Computed values

According to ωB97X-D3(BJ), the transition state of the gas-phase reaction MoO2Br2 + Si(OCH3)(OSiH3)3 → MoO2(OSi(OSiH3)3)Br + CH3Br (singlet path; second reactant: a molecular model of a methoxy group; surface modeled: silica) has an interatomic distance R(C-Br) of the incipient bond of 2.66 Å and a forming-bond C-Br Mayer BO of 0.42.